## amorphous In2O3 with an amorphous HfO2 overlayer, In atom (bonded to 5 O at 2.08 to 2.19 Å; 2.7 Å from the defect's centre; 3.5 Å into the amorphous In2O3 from the interface) at interstitial H (charge +1; 2.1 Å into the amorphous In2O3 from the interface) in a stack
HSE06 ΔSCF results
remark: atoms' shifts narrowly missed their lab check; one small model of the interface
In 3d BE shift vs. the same atom without the defect: 0.40 eV

## elementary step NH3* → NH2* + H* on Ir(111) precovered with 1.9 cyclopentadienyl groups per nm², in-plane cell area 1.61 nm²
harmonic transition-state theory on RPBE//rev-vdW-DF2 results
remark: the layer rearranges into a lower form than its reference; the layer has a lower arrangement that the search missed
log10 of the reverse rate constant in s⁻¹ at 300 °C, per site at unit coverages: 6.8

## bare GaAs(110), etch step CH3Cl(g) → CH3 (on 1 As) + Cl (on 1 Ga) (CH3Cl breaking its C-Cl bond), 1.35 nm² cell
transition-state theory on rev-vdW-DF2//r²SCAN+rVV10 results
remark: not checked against measurements
log₁₀ of the barrier-crossing rate (s⁻¹ per free site) from the gas phase at 25 °C and 1 Torr: -1.5
log₁₀ of the barrier-crossing rate (s⁻¹ per free site) from the gas phase at 250 °C and 1 Torr: 0.0
log₁₀ of the barrier-crossing rate (s⁻¹ per free site) from the gas phase at 600 °C and 1 Torr: 1.0
log base 10 of the per-second reaction rate constant of the adsorbed species at 25 °C: 1.5
log base 10 of the per-second reaction rate constant of the adsorbed species at 250 °C: 5.7
log base 10 of the per-second reaction rate constant of the adsorbed species at 600 °C: 8.0

## N interstitial at the Σ3 (111)[1-10] symmetric tilt grain boundary in CsCl-type RuAl, one segregated atom for every 0.62 nm² of boundary
r2SCAN meta-GGA results
remark: not checked against measurements; the fracture surfaces are metastable
effect of solute on work of separation, per solute atom, Rice-Wang (positive = cohesion-enhancing, negative = embrittling), ground-state solute site on either fracture surface: -1.87 eV
ΔW_sep per unit area with the solute on its preferred fracture surface, at the most stable site: -0.49 J m-2
solute segregation energy to the free surface of RuAl, interstitial bulk reference, most favourable site on either fracture surface (negative favours segregation): -1.63 eV

## Si-Si bond oxidation in an aqueous medium with HO2⁻ as the oxidant (silicon represented by a SiH2(OH)-SiF3 cluster), explicit solvation by 3 extra waters, 1 molar etchant, oxidation in more than one elementary step
ωB97M-V/SMD//B3LYP-D4 results
remark: this method missed its lab check; the change with temperature is unreliable; counts from a minimum that may not be reached
effective activation Gibbs energy at 80 °C (maximum rise above the lowest preceding minimum, reactants and off-path minima included): 66.3 kJ/mol
log₁₀(k_TST/s⁻¹) per bond (80 °C, [etchant] = 1 M): 3.1

## extra H atom at an interstitial site near the amorphous La2O3/amorphous SiO2 interface, a-La2O3 side, 1.6 Å from interface 2, nearest neighbors 1 La and 1 O (q = +1), 4 La (q = -1)
HISS results
remark: one site in one model; includes a wider rearrangement of the stack; the H stays a proton, with its electrons on the stack's own atoms; not converged with the cell's size; its depth differs with its charge; the same calculation in HSE06 missed its lab check
effective U for charge state 0: -1.94 eV

## [Sr(C2H5O7P2)(H2O)7]- in aqueous media, dodecahedral, singlet, ligand bound by 1 phosphoryl O, protonated at alcohol O and phosphoryl O; ligand, in any protonation state: 1-hydroxyethane-1,1-diphosphonate
B3LYP-D4/C-PCM with 12 explicit outer waters results
average bond distance between Sr and the phosphoryl O of the ligand: 2.559 Å
Sr–water bond distance (avg.): 2.673 Å
number of hydrogen bonds donated to outer-sphere water molecules: 6
count of accepted hydrogen bonds from outer-sphere water: 10

## Ni(acac)2 adsorbed on Al/Ni-terminated NiAl(110) precovered with 4.9 C2H5 per nm², 1.64 nm² cell, acac: acetylacetonate
RPBE//rev-vdW-DF2 results
remark: the same calculation in rev-vdW-DF2 missed its lab check on clean surfaces
adsorption energy, with more negative values meaning stronger binding: 0.38 eV

## amorphous In-Ga oxide (In:Ga = 1:2), Ga atom (bonded to 5 O; 3.10 Å from the defect) at interstitial H (charge +1; as a hydroxyl; nearest metals Ga at 2.3 Å, In at 2.7 Å, Ga at 3.1 Å, In at 3.3 Å and Ga at 3.3 Å)
HSE06 on r²SCAN geometries results
remark: such values missed their lab check; a learned potential made the glass
C_Q(⁷¹Ga): -22.4 MHz

## α-quartz SiO2 (space group P3221), C on Si's site next to F on O's site, net spin 0 μB at charge +1 and 1 μB at charge 0, in a metastable form at charge +1
DD-r²SCAN results
remark: it has rearranged away from the named sites; such values missed their lab check
vertical emission energy for radiative electron capture at charge state +1: 1.87 eV
vertical photoionization energy for electron emission from charge state 0: 6.81 eV
vertical emission energy for radiative capture of a hole by the defect in charge state 0: 3.77 eV
vertical photoionization energy for hole emission from charge state +1: 8.71 eV

## zinc-blende ZnSe (space group F-43m), As replacing Se, N↑ − N↓ equivalent to 1 μB at q = 0 and 0 μB at q = -1
r2SCAN meta-GGA results
remark: this method missed its lab check
(−/0) charge transition level above the VBM: 0.30 eV
(−/0) charge transition level below the CBM: 1.57 eV
experimental value: ZnSe (F-43m): defect level above the valence band 110 meV (for As, acceptor, approximate value), defect level above the valence band 0.7 eV (for As, acceptor, on Se site)

## SiH3SiH2 on Si-terminated NbSi2(10-12) with 16.9 Nb atoms per nm² preadsorbed, in-plane cell area 1.53 nm²
optB88-vdW//rev-vdW-DF2 results
remark: the same calculation in rev-vdW-DF2 missed its lab check on clean surfaces; the surface itself rearranges; the layer rearranges into a lower form than its reference; an adsorbed state may be short-lived; the layer is metastable
reaction energy of formation from gaseous SiH4 and gaseous H2: -2.77 eV